Computed values

AlGa2PAs2 [I-4m2], +3% biaxial strain in the (001) plane by DFT-LDA → calculated band gap 0.5 eV